First-principles data

Compound	Symmetry	Case	Functional	Result
CsPt5SnTe2	Pmma	-	r²SCAN	volume 23.6 Å^3/atom
Cs2Hf2O5	C2/m	(001) surface	r2SCAN+rVV10	ionisation energy 4.72 eV